[DFT (PBEsol)] CrB-type ScSi (Cmcm) (remark: not checked against measurements): resistivity–mean free path product for transport along a, constant-λ approximation = 39.4 ×10⁻¹⁶ Ω m², ρ₀λ product along b (constant mean free path approximation) = 28.3 ×10⁻¹⁶ Ω m², ρ₀λ product along c (constant mean free path approximation) = 6.83 ×10⁻¹⁶ Ω m², (ρ₀λ)_avg, average over transport directions, constant mean free path = 14.5 ×10⁻¹⁶ Ω m²
[DFT (PBEsol)] B2 ZrRu, DFT-r2SCAN optimised crystal structure: ρ₀λ figure of merit in the constant-mean-free-path approximation = 16.8 ×10⁻¹⁶ Ω m²
[HSE06 hybrid DFT] SrPd4B (Pnma), r2SCAN structure, axes b < a < c: resistivity–mean free path product for transport along a, constant-λ approximation = 15.7 ×10⁻¹⁶ Ω m², ρ₀λ product along b (constant mean free path approximation) = 27.6 ×10⁻¹⁶ Ω m², ρ₀λ product along c (constant mean free path approximation) = 43.8 ×10⁻¹⁶ Ω m², resistivity × mean free path (constant MFP, based on direction-averaged conductivity) = 24.4 ×10⁻¹⁶ Ω m²
[HSE06 hybrid DFT] Heusler LiAg2In (Fm-3m, No. 225) (remark: not checked against measurements): ρ₀λ figure of merit in the constant-mean-free-path approximation = 9.48 ×10⁻¹⁶ Ω m²
[r2SCAN meta-GGA] B2 Ta3 (P4/mbm, No. 127), DFT-r2SCAN optimised crystal structure: resistivity–mean free path product for transport along a, constant-λ approximation = 18.0 ×10⁻¹⁶ Ω m², ρ₀λ product along c (constant mean free path approximation) = 11.4 ×10⁻¹⁶ Ω m², resistivity × mean free path (constant MFP, based on direction-averaged conductivity) = 15.1 ×10⁻¹⁶ Ω m²
[HSE06 hybrid DFT] Ir1 La4 Mg1 (F-43m, No. 216), DFT-r2SCAN optimised crystal structure: ρ₀λ figure of merit in the constant-mean-free-path approximation = 40.3 ×10⁻¹⁶ Ω m²
[DFT (PBEsol)] Au1 Mg3 (P-3c1, No. 165), DFT-r2SCAN optimised crystal structure: resistivity–mean free path product for transport along a, constant-λ approximation = 14.3 ×10⁻¹⁶ Ω m², ρ₀λ product along c (constant mean free path approximation) = 20.1 ×10⁻¹⁶ Ω m², resistivity × mean free path (constant MFP, based on direction-averaged conductivity) = 15.8 ×10⁻¹⁶ Ω m²
[DFT (PBEsol)] Ir1 Sb1 (P6_3/mmc, No. 194), DFT-r2SCAN optimised crystal structure (remark: the lattice has imaginary phonons at 295 K in one or more functionals): resistivity–mean free path product for transport along a, constant-λ approximation = 9.56 ×10⁻¹⁶ Ω m², ρ₀λ product along c (constant mean free path approximation) = 9.30 ×10⁻¹⁶ Ω m², resistivity × mean free path (constant MFP, based on direction-averaged conductivity) = 9.47 ×10⁻¹⁶ Ω m²
[DFT (PBEsol)] Mo2OsB2 (Pnnm), r2SCAN structure, axes c < a < b: resistivity–mean free path product for transport along a, constant-λ approximation = 18.1 ×10⁻¹⁶ Ω m², ρ₀λ product along b (constant mean free path approximation) = 12.6 ×10⁻¹⁶ Ω m², ρ₀λ product along c (constant mean free path approximation) = 9.64 ×10⁻¹⁶ Ω m², resistivity × mean free path (constant MFP, based on direction-averaged conductivity) = 12.6 ×10⁻¹⁶ Ω m²
[r²SCAN+SOC] Co1 P1 Pd1 (P4/nmm, No. 129), DFT-r2SCAN optimised crystal structure: resistivity–mean free path product for transport along a, constant-λ approximation = 34.5 ×10⁻¹⁶ Ω m², ρ₀λ product along c (constant mean free path approximation) = 33.4 ×10⁻¹⁶ Ω m², resistivity × mean free path (constant MFP, based on direction-averaged conductivity) = 34.1 ×10⁻¹⁶ Ω m²
[r²SCAN+SOC] In1 La2 Si2 (Pbam, No. 55), crystal structure from r2SCAN, cell edges c, a, b in order of increasing length: resistivity–mean free path product for transport along a, constant-λ approximation = 67.4 ×10⁻¹⁶ Ω m², ρ₀λ product along b (constant mean free path approximation) = 48.9 ×10⁻¹⁶ Ω m², ρ₀λ product along c (constant mean free path approximation) = 18.1 ×10⁻¹⁶ Ω m², resistivity × mean free path (constant MFP, based on direction-averaged conductivity) = 33.1 ×10⁻¹⁶ Ω m²
[HSE06 hybrid DFT] KNb4O5F (P4/mmm), r2SCAN structure: resistivity–mean free path product for transport along a, constant-λ approximation = 27.7 ×10⁻¹⁶ Ω m², ρ₀λ product along c (constant mean free path approximation) = 335 ×10⁻¹⁶ Ω m², resistivity × mean free path (constant MFP, based on direction-averaged conductivity) = 39.9 ×10⁻¹⁶ Ω m²
[DFT (PBEsol)] HfPtGa (P-62c), r2SCAN structure: resistivity–mean free path product for transport along a, constant-λ approximation = 83.9 ×10⁻¹⁶ Ω m², ρ₀λ product along c (constant mean free path approximation) = 17.5 ×10⁻¹⁶ Ω m², resistivity × mean free path (constant MFP, based on direction-averaged conductivity) = 37.1 ×10⁻¹⁶ Ω m²
[r2SCAN meta-GGA] La2 Zn17 (R-3m, No. 166), DFT-r2SCAN optimised crystal structure: resistivity–mean free path product for transport along a, constant-λ approximation = 22.0 ×10⁻¹⁶ Ω m², ρ₀λ product along c (constant mean free path approximation) = 21.1 ×10⁻¹⁶ Ω m², resistivity × mean free path (constant MFP, based on direction-averaged conductivity) = 21.7 ×10⁻¹⁶ Ω m²
[DFT (PBEsol)] Sb3 Se1 Zr5 (P6_3/mcm, No. 193), DFT-r2SCAN optimised crystal structure: resistivity–mean free path product for transport along a, constant-λ approximation = 24.8 ×10⁻¹⁶ Ω m², ρ₀λ product along c (constant mean free path approximation) = 13.5 ×10⁻¹⁶ Ω m², resistivity × mean free path (constant MFP, based on direction-averaged conductivity) = 19.4 ×10⁻¹⁶ Ω m²
[r²SCAN+SOC] In3 Ir1 (Pnma, No. 62), crystal structure from r2SCAN, cell edges c, a, b in order of increasing length: resistivity–mean free path product for transport along a, constant-λ approximation = 25.1 ×10⁻¹⁶ Ω m², ρ₀λ product along b (constant mean free path approximation) = 25.0 ×10⁻¹⁶ Ω m², ρ₀λ product along c (constant mean free path approximation) = 24.2 ×10⁻¹⁶ Ω m², resistivity × mean free path (constant MFP, based on direction-averaged conductivity) = 24.7 ×10⁻¹⁶ Ω m²
[r2SCAN meta-GGA] Ag3 Pt1 (Pm-3m, No. 221) (remark: not checked against measurements): ρ₀λ figure of merit in the constant-mean-free-path approximation = 10.5 ×10⁻¹⁶ Ω m²
[r²SCAN+SOC] As1 Ni1 Pd1 (P-62m, No. 189), DFT-r2SCAN optimised crystal structure: resistivity–mean free path product for transport along a, constant-λ approximation = 13.5 ×10⁻¹⁶ Ω m², ρ₀λ product along c (constant mean free path approximation) = 12.3 ×10⁻¹⁶ Ω m², resistivity × mean free path (constant MFP, based on direction-averaged conductivity) = 13.0 ×10⁻¹⁶ Ω m²
[r2SCAN meta-GGA] spinel CuRh2S4, DFT-r2SCAN optimised crystal structure: ρ₀λ figure of merit in the constant-mean-free-path approximation = 25.8 ×10⁻¹⁶ Ω m²
[DFT (PBEsol)] Lu5 Pt3 (P6_3/mcm, No. 193), DFT-r2SCAN optimised crystal structure: resistivity–mean free path product for transport along a, constant-λ approximation = 25.2 ×10⁻¹⁶ Ω m², ρ₀λ product along c (constant mean free path approximation) = 12.8 ×10⁻¹⁶ Ω m², resistivity × mean free path (constant MFP, based on direction-averaged conductivity) = 19.0 ×10⁻¹⁶ Ω m²
[TASK] Ni2TaAl (Fm-3m) (remark: not checked against measurements; the lattice has imaginary phonons at 295 K in one or more functionals): ρ₀λ figure of merit in the constant-mean-free-path approximation = 11.9 ×10⁻¹⁶ Ω m²
[r2SCAN meta-GGA] Sb4 Ta5 (I4/m, No. 87), DFT-r2SCAN optimised crystal structure: resistivity–mean free path product for transport along a, constant-λ approximation = 28.3 ×10⁻¹⁶ Ω m², ρ₀λ product along c (constant mean free path approximation) = 20.6 ×10⁻¹⁶ Ω m², resistivity × mean free path (constant MFP, based on direction-averaged conductivity) = 25.2 ×10⁻¹⁶ Ω m²
[HSE06 hybrid DFT] B2 Lu1 Ru3 (P6/mmm, No. 191) (remark: not checked against measurements; the lattice has imaginary phonons at 295 K in one or more functionals; this method has a lower state, which isn't used): resistivity–mean free path product for transport along a, constant-λ approximation = 12.7 ×10⁻¹⁶ Ω m², ρ₀λ product along c (constant mean free path approximation) = 7.54 ×10⁻¹⁶ Ω m², (ρ₀λ)_avg, average over transport directions, constant mean free path = 10.3 ×10⁻¹⁶ Ω m²
[DFT (PBEsol)] PdSbSe (P213), r2SCAN structure: ρ₀λ figure of merit in the constant-mean-free-path approximation = 23.6 ×10⁻¹⁶ Ω m²